Calculated properties

With WC, we obtain for Ti_{Ge} in alpha-GeTe (space group R3m) (1 of 16 replaced) a calculated highest occupied to lowest unoccupied eigenvalue gap of 0.000 eV.